DFT results

Calculations on ScHf4Se8 (R-3m) with r2SCAN yield a wavelength of the dip in R(λ) of 720 nm and a R at the reflectance dip of 16 %. With r2SCAN, we obtain for Mg2PtAg (Pmmm, No. 47) a wavelength of the dip in R(λ) of 480 nm and a R at the reflectance dip of 64 %. Calculations on Zr3RhCu2 (Cmmm) with r2SCAN yield a wavelength of the dip in R(λ) of 420 nm and a R at the reflectance dip of 35 %. Calculations on Y2CuAu3Ga4 (P-4m2, No. 115) with r2SCAN yield a wavelength of the dip in R(λ) of 430 nm and a R at the reflectance dip of 43 %.